Calculated properties

## Al1 Ni1 (space group No. 221), unsupported (110) film with a thickness of 1.21 nm, made, 6 monolayers, 300 K, transport along [1-10]
r2SCAN results
remark: not checked against measurements
width-normalised ballistic conductance for a chemical potential shift of -0.2 eV: 15.7 G₀/nm
width-normalised ballistic conductance for a chemical potential shift of -0.1 eV: 14.7 G₀/nm
width-normalised ballistic conductance for a chemical potential shift of +0.1 eV: 13.8 G₀/nm
width-normalised ballistic conductance for a chemical potential shift of +0.2 eV: 14.0 G₀/nm

## C1 W1 (space group No. 187), unsupported (0001) film with a thickness of 0.43 nm, made, 3 atomic layers, W-terminated on both sides, T = 300 K, transport along [1-100]
r2SCAN results
remark: not checked against measurements
width-normalised ballistic conductance for a chemical potential shift of -0.2 eV: 2.77 G₀/nm
width-normalised ballistic conductance for a chemical potential shift of -0.1 eV: 2.73 G₀/nm
width-normalised ballistic conductance for a chemical potential shift of +0.1 eV: 2.87 G₀/nm
width-normalised ballistic conductance for a chemical potential shift of +0.2 eV: 4.51 G₀/nm

## Co (space group Fm-3m), free-standing 1.4 nm thick (111) film, 7 atomic layers, 300 K, current along [1-21]
PBEsol results
remark: not checked against measurements
ballistic conductance divided by width (G_b/W): 24.3 G₀/nm
ballistic conductance per unit cross-sectional area: 1.34 ×10¹⁵ S/m²
area-normalized ballistic conductance relative to bulk: 0.801
σ/σ_bulk (same constant τ): 0.797
majority-spin ballistic conductance fraction G_maj/(G_maj + G_min): 37 %

## Nb (space group Im-3m), free-standing 1.83 nm thick (100) film, 11 atomic layers, 300 K, current along [001]
PBEsol + non-self-consistent spin-orbit coupling on rescaled r2SCAN geometries results
remark: not checked against measurements
ballistic conductance divided by width (G_b/W): 28.5 G₀/nm
ballistic conductance per unit cross-sectional area: 1.22 ×10¹⁵ S/m²
area-normalized ballistic conductance relative to bulk: 0.620
σ/σ_bulk (same constant τ): 0.481

## Mo (space group No. 229), unsupported (111) film with a thickness of 0.73 nm, made, thickness: 8 atomic layers, top-side adsorbate: ordered F at 5.8 atoms/nm², temperature: 300 K, transport direction: [10-1]
RPBE on rescaled r2SCAN geometries results
remark: not checked against measurements
width-normalised ballistic conductance for a chemical potential shift of -0.2 eV: 5.24 G₀/nm
width-normalised ballistic conductance for a chemical potential shift of -0.1 eV: 6.21 G₀/nm
width-normalised ballistic conductance for a chemical potential shift of +0.1 eV: 4.59 G₀/nm
width-normalised ballistic conductance for a chemical potential shift of +0.2 eV: 3.08 G₀/nm

## N1 Ta1 (space group No. 187), unsupported (0001) film with a thickness of 1.3 nm, made, 9 atomic layers, Ta-terminated on both sides, T = 300 K, transport along [11-20]
RPBE on rescaled r2SCAN geometries results
remark: not checked against measurements; functionals differ widely on its moments
width-normalised ballistic conductance for a chemical potential shift of -0.2 eV: 11.0 G₀/nm
width-normalised ballistic conductance for a chemical potential shift of -0.1 eV: 10.2 G₀/nm
width-normalised ballistic conductance for a chemical potential shift of +0.1 eV: 7.05 G₀/nm
width-normalised ballistic conductance for a chemical potential shift of +0.2 eV: 5.53 G₀/nm

## Ag (space group Fm-3m), free-standing 0.73 nm thick (110) film, 5 atomic layers, 300 K, current along [001]
RPBE on rescaled r2SCAN geometries results
remark: not checked against measurements
ballistic conductance divided by width (G_b/W): 7.22 G₀/nm
ballistic conductance per unit cross-sectional area: 0.752 ×10¹⁵ S/m²
area-normalized ballistic conductance relative to bulk: 0.914
σ/σ_bulk (same constant τ): 0.771

## Al1 Mo3 (space group No. 223), unsupported (100) film with a thickness of 0.68 nm, made, transport at 300 K along the in-plane <100> axis of higher resistivity, slab of 5 atomic layers ending in Al/Mo planes on both sides
r2SCAN results
remark: not checked against measurements; magnetic here, unlike the bulk, perhaps spuriously; functionals differ widely on its moments
ballistic conductance divided by width (G_b/W): 5.62 G₀/nm
ballistic conductance per unit cross-sectional area: 0.640 ×10¹⁵ S/m²
area-normalized ballistic conductance relative to bulk: 1.11
σ/σ_bulk (same constant τ): 1.03
percentage of ballistic conductance from the spin channel that dominates transport: 50 %

## Al1 Co1 (space group No. 221), unsupported (110) film with a thickness of 1.2 nm, made, thickness: 6 atomic layers, top-side adsorbate: ordered F at 8.9 atoms/nm², temperature: 300 K, transport direction: [1-10]
RPBE on rescaled PBEsol geometries results
remark: not checked against measurements
width-normalised ballistic conductance for a chemical potential shift of -0.2 eV: 6.61 G₀/nm
width-normalised ballistic conductance for a chemical potential shift of -0.1 eV: 6.33 G₀/nm
width-normalised ballistic conductance for a chemical potential shift of +0.1 eV: 4.74 G₀/nm
width-normalised ballistic conductance for a chemical potential shift of +0.2 eV: 5.16 G₀/nm

## Co1 Si2 (space group No. 225), unsupported (111) film with a thickness of 0.61 nm, made, conduction along [10-1] at 300 K, slab of 6 atomic layers cleaved to leave Si 0.77 Å above the underlying Co plane on each face, ordered array of 8.2 N adatoms per nm² on the upper face
PBEsol on rescaled r2SCAN geometries results
remark: not checked against measurements
width-normalised ballistic conductance for a chemical potential shift of -0.2 eV: 6.00 G₀/nm
width-normalised ballistic conductance for a chemical potential shift of -0.1 eV: 5.51 G₀/nm
width-normalised ballistic conductance for a chemical potential shift of +0.1 eV: 4.58 G₀/nm
width-normalised ballistic conductance for a chemical potential shift of +0.2 eV: 3.95 G₀/nm

## Mo1 P1 (space group No. 187), unsupported (10-10) film with a thickness of 0.84 nm, made, 6-atomic-layer slab, asymmetrically terminated, topmost layer P, 300 K, J ∥ [1-210]
RPBE on rescaled r2SCAN geometries results
remark: not checked against measurements
width-normalised ballistic conductance for a chemical potential shift of -0.2 eV: 7.03 G₀/nm
width-normalised ballistic conductance for a chemical potential shift of -0.1 eV: 7.44 G₀/nm
width-normalised ballistic conductance for a chemical potential shift of +0.1 eV: 7.97 G₀/nm
width-normalised ballistic conductance for a chemical potential shift of +0.2 eV: 6.65 G₀/nm

## Ir (space group Fm-3m), free-standing 1.78 nm thick (111) film, 8 atomic layers, with 7.8 O atoms/nm² adsorbed in an ordered layer on the top face, 300 K, current along [10-1]
r2SCAN results
remark: not checked against measurements
ballistic conductance divided by width (G_b/W): 32.0 G₀/nm
ballistic conductance per unit cross-sectional area: 1.39 ×10¹⁵ S/m²
area-normalized ballistic conductance relative to bulk: 0.694
σ/σ_bulk (same constant τ): 0.488
ballistic conductance relative to the clean film along the same crystal direction: 0.801

## Rh (space group No. 225), unsupported (110) film with a thickness of 0.94 nm, made, 7 monolayers, 300 K, transport along [1-10]
r2SCAN results
remark: not checked against measurements; magnetic here, unlike the bulk, perhaps spuriously; functionals differ widely on its moments; another spin state competes
width-normalised ballistic conductance for a chemical potential shift of -0.2 eV: 20.0 G₀/nm
width-normalised ballistic conductance for a chemical potential shift of -0.1 eV: 20.8 G₀/nm
width-normalised ballistic conductance for a chemical potential shift of +0.1 eV: 21.5 G₀/nm
width-normalised ballistic conductance for a chemical potential shift of +0.2 eV: 20.7 G₀/nm

## N1 Ti1 (space group No. 225), unsupported (100) film with a thickness of 0.64 nm, made, thickness: 3 atomic layers, top-side adsorbate: ordered H at 5.6 atoms/nm², temperature: 300 K, transport direction: [001]
r2SCAN results
remark: not checked against measurements; the adsorbed layer is unstable against desorbing as molecules
ballistic conductance divided by width (G_b/W): 7.16 G₀/nm
ballistic conductance per unit cross-sectional area: 0.873 ×10¹⁵ S/m²
area-normalized ballistic conductance relative to bulk: 0.775
σ/σ_bulk (same constant τ): 0.674
ballistic conductance relative to the clean film along the same crystal direction: 0.815

## Al3 Sc1 (space group No. 221), unsupported (111) film with a thickness of 3.07 nm, made, thickness: 13 atomic layers, top-side adsorbate: ordered N at 3.5 atoms/nm², temperature: 300 K, transport direction: [1-21]
PBEsol on rescaled r2SCAN geometries results
remark: not checked against measurements
ballistic conductance divided by width (G_b/W): 13.8 G₀/nm
ballistic conductance per unit cross-sectional area: 0.349 ×10¹⁵ S/m²
area-normalized ballistic conductance relative to bulk: 0.616
σ/σ_bulk (same constant τ): 0.424
ballistic conductance relative to the clean film along the same crystal direction: 0.945

## Cu (space group No. 225), unsupported (110) film with a thickness of 1.39 nm, made, 11 monolayers, 300 K, transport along [001]
PBEsol on rescaled r2SCAN geometries results
remark: not checked against measurements
ballistic conductance divided by width (G_b/W): 17.6 G₀/nm
ballistic conductance per unit cross-sectional area: 0.983 ×10¹⁵ S/m²
area-normalized ballistic conductance relative to bulk: 0.879
σ/σ_bulk (same constant τ): 0.791

## Al1 Ir1 (space group No. 221), unsupported (111) film with a thickness of 0.78 nm, made, 9 atomic layers, Al-terminated on both sides, T = 300 K, transport along [1-21]
r2SCAN results
remark: not checked against measurements
width-normalised ballistic conductance for a chemical potential shift of -0.2 eV: 6.87 G₀/nm
width-normalised ballistic conductance for a chemical potential shift of -0.1 eV: 6.58 G₀/nm
width-normalised ballistic conductance for a chemical potential shift of +0.1 eV: 5.86 G₀/nm
width-normalised ballistic conductance for a chemical potential shift of +0.2 eV: 5.96 G₀/nm

## Si2 Ti1 (space group No. 70), unsupported (001) film with a thickness of 1.7 nm, made, a < b < c setting, 8 atomic layers thick, ordered N adlayer on the top surface at 5.1 atoms/nm², T = 300 K, transport along [1-10]
r2SCAN results
remark: not checked against measurements; magnetic here, unlike the bulk, perhaps spuriously; functionals differ widely on its moments
width-normalised ballistic conductance for a chemical potential shift of -0.2 eV: 10.8 G₀/nm
width-normalised ballistic conductance for a chemical potential shift of -0.1 eV: 10.0 G₀/nm
width-normalised ballistic conductance for a chemical potential shift of +0.1 eV: 9.50 G₀/nm
width-normalised ballistic conductance for a chemical potential shift of +0.2 eV: 9.99 G₀/nm

## Ru (space group No. 194), unsupported (0001) film with a thickness of 1.71 nm, made, thickness: 8 atomic layers, top-side adsorbate: ordered N at 7.9 atoms/nm², temperature: 300 K, transport direction: [11-20]
RPBE on rescaled r2SCAN geometries results
remark: not checked against measurements
width-normalised ballistic conductance for a chemical potential shift of -0.2 eV: 25.7 G₀/nm
width-normalised ballistic conductance for a chemical potential shift of -0.1 eV: 26.0 G₀/nm
width-normalised ballistic conductance for a chemical potential shift of +0.1 eV: 27.2 G₀/nm
width-normalised ballistic conductance for a chemical potential shift of +0.2 eV: 29.4 G₀/nm

## As1 Nb1 (space group No. 109), unsupported (001) film with a thickness of 0.59 nm, made, asymmetric slab of 4 atomic layers, ordered O adlayer (8.3 atoms/nm²) on the Nb-terminated top surface, 300 K, transport along the higher-conductivity in-plane <100> direction
PBEsol on rescaled r2SCAN geometries results
remark: not checked against measurements
width-normalised ballistic conductance for a chemical potential shift of -0.2 eV: 3.48 G₀/nm
width-normalised ballistic conductance for a chemical potential shift of -0.1 eV: 3.76 G₀/nm
width-normalised ballistic conductance for a chemical potential shift of +0.1 eV: 4.07 G₀/nm
width-normalised ballistic conductance for a chemical potential shift of +0.2 eV: 4.12 G₀/nm

## Mo1 Si2 (space group No. 139), unsupported (110) film with a thickness of 0.68 nm, made, thickness: 3 atomic layers, top-side adsorbate: ordered O at 5.6 atoms/nm², temperature: 300 K, transport direction: [1-10]
r2SCAN results
remark: not checked against measurements
width-normalised ballistic conductance for a chemical potential shift of -0.2 eV: 2.93 G₀/nm
width-normalised ballistic conductance for a chemical potential shift of -0.1 eV: 2.87 G₀/nm
width-normalised ballistic conductance for a chemical potential shift of +0.1 eV: 3.75 G₀/nm
width-normalised ballistic conductance for a chemical potential shift of +0.2 eV: 3.90 G₀/nm

## Co1 Si1 (space group No. 198), unsupported (100) film with a thickness of 1.75 nm, made, 32 atomic layers, both surfaces Co/Si-terminated and cut 1.32 Å above the next Co/Si plane, T = 300 K, transport along the higher-conductivity in-plane <100> direction
RPBE on rescaled r2SCAN geometries results
remark: not checked against measurements; functionals differ widely on its moments
ballistic conductance divided by width (G_b/W): 4.64 G₀/nm
ballistic conductance per unit cross-sectional area: 0.202 ×10¹⁵ S/m²
area-normalized ballistic conductance relative to bulk: 2.68
σ/σ_bulk (same constant τ): 2.37
majority-spin ballistic conductance fraction G_maj/(G_maj + G_min): 72 %

## WSi2 (space group I4/mmm), free-standing 1.17 nm thick (001) film, 9 atomic layers, both faces Si-terminated and cut 1.29 Å above the next W layer, 300 K, current along [010]
PBEsol + non-self-consistent spin-orbit coupling on rescaled r2SCAN geometries results
remark: not checked against measurements
ballistic conductance divided by width (G_b/W): 5.74 G₀/nm
ballistic conductance per unit cross-sectional area: 0.381 ×10¹⁵ S/m²
area-normalized ballistic conductance relative to bulk: 2.90
σ/σ_bulk (same constant τ): 1.57

## Ir1 Si1 (space group No. 62), unsupported (100) film with a thickness of 0.55 nm, made, 6-atomic-layer slab, both surfaces Si-terminated, unrelaxed spacing of 1.00 Å to the subsurface Ir layer, T = 300 K, transport along [001]
PBEsol + non-self-consistent spin-orbit coupling on rescaled r2SCAN geometries results
remark: not checked against measurements
width-normalised ballistic conductance for a chemical potential shift of -0.2 eV: 4.77 G₀/nm
width-normalised ballistic conductance for a chemical potential shift of -0.1 eV: 3.65 G₀/nm
width-normalised ballistic conductance for a chemical potential shift of +0.1 eV: 4.40 G₀/nm
width-normalised ballistic conductance for a chemical potential shift of +0.2 eV: 5.14 G₀/nm

## RhAl (space group Pm-3m), free-standing 1.12 nm thick (111) film, 13 atomic layers, both faces Al-terminated, 300 K, current along [1-21]
PBEsol + non-self-consistent spin-orbit coupling on rescaled r2SCAN geometries results
remark: not checked against measurements
width-normalised ballistic conductance for a chemical potential shift of -0.2 eV: 8.51 G₀/nm
width-normalised ballistic conductance for a chemical potential shift of -0.1 eV: 8.24 G₀/nm
width-normalised ballistic conductance for a chemical potential shift of +0.1 eV: 7.72 G₀/nm
width-normalised ballistic conductance for a chemical potential shift of +0.2 eV: 5.65 G₀/nm

## W (space group No. 229), unsupported (110) film with a thickness of 2.92 nm, made, 13 monolayers, 300 K, transport along [001]
PBEsol + non-self-consistent spin-orbit coupling on rescaled r2SCAN geometries results
remark: not checked against measurements
width-normalised ballistic conductance for a chemical potential shift of -0.2 eV: 34.7 G₀/nm
width-normalised ballistic conductance for a chemical potential shift of -0.1 eV: 34.9 G₀/nm
width-normalised ballistic conductance for a chemical potential shift of +0.1 eV: 38.1 G₀/nm
width-normalised ballistic conductance for a chemical potential shift of +0.2 eV: 40.6 G₀/nm

## As1 Ta1 (space group No. 109), unsupported (100) film with a thickness of 1.72 nm, made, 10 monolayers, 300 K, transport along [001]
r2SCAN results
remark: not checked against measurements; very sensitive to the Fermi level
ballistic conductance divided by width (G_b/W): 1.26 G₀/nm
ballistic conductance per unit cross-sectional area: 0.0568 ×10¹⁵ S/m²
area-normalized ballistic conductance relative to bulk: 3.07
σ/σ_bulk (same constant τ): 1.23

## Pd2 Si1 (space group No. 189), unsupported (10-10) film with a thickness of 1.12 nm, made, 14-atomic-layer slab, both surfaces Pd-terminated, unrelaxed spacing of 0.34 Å to the subsurface Si layer, T = 300 K, transport along [1-210]
PBEsol + non-self-consistent spin-orbit coupling on rescaled r2SCAN geometries results
remark: not checked against measurements
width-normalised ballistic conductance for a chemical potential shift of -0.2 eV: 5.06 G₀/nm
width-normalised ballistic conductance for a chemical potential shift of -0.1 eV: 3.93 G₀/nm
width-normalised ballistic conductance for a chemical potential shift of +0.1 eV: 5.14 G₀/nm
width-normalised ballistic conductance for a chemical potential shift of +0.2 eV: 4.98 G₀/nm

## Ta (space group No. 229), unsupported (111) film with a thickness of 0.48 nm, made, 5 monolayers, 300 K, transport along [1-21]
r2SCAN results
remark: not checked against measurements; magnetic here, unlike the bulk, perhaps spuriously; functionals differ widely on its moments
ballistic conductance divided by width (G_b/W): 3.78 G₀/nm
ballistic conductance per unit cross-sectional area: 0.612 ×10¹⁵ S/m²
area-normalized ballistic conductance relative to bulk: 0.357
σ/σ_bulk (same constant τ): 0.208
percentage of ballistic conductance from the spin channel that dominates transport: 50 %

## Si1 Ti1 (space group No. 62), unsupported (010) film with a thickness of 1.09 nm, made, 6 monolayers, 300 K, transport along [001]
r2SCAN results
remark: not checked against measurements
ballistic conductance divided by width (G_b/W): 3.68 G₀/nm
ballistic conductance per unit cross-sectional area: 0.261 ×10¹⁵ S/m²
area-normalized ballistic conductance relative to bulk: 1.13
σ/σ_bulk (same constant τ): 0.591

## Rh1 Si1 (space group No. 62), unsupported (001) film with a thickness of 0.32 nm, made, 4-atomic-layer slab, both surfaces Si-terminated, unrelaxed spacing of 0.93 Å to the subsurface Rh layer, T = 300 K, transport along [010]
PBEsol on rescaled r2SCAN geometries results
remark: not checked against measurements; the relaxation wasn't fully converged; functionals differ widely on its moments
width-normalised ballistic conductance for a chemical potential shift of -0.2 eV: 3.54 G₀/nm
width-normalised ballistic conductance for a chemical potential shift of -0.1 eV: 5.06 G₀/nm
width-normalised ballistic conductance for a chemical potential shift of +0.1 eV: 4.87 G₀/nm
width-normalised ballistic conductance for a chemical potential shift of +0.2 eV: 4.02 G₀/nm

## Mo2 N1 (space group No. 141), unsupported (001) film with a thickness of 0.79 nm, made, 12 atomic layers, 300 K, current along the more conductive in-plane <100> axis
r2SCAN results
remark: not checked against measurements
ballistic conductance divided by width (G_b/W): 6.97 G₀/nm
ballistic conductance per unit cross-sectional area: 0.682 ×10¹⁵ S/m²
area-normalized ballistic conductance relative to bulk: 0.739
σ/σ_bulk (same constant τ): 0.945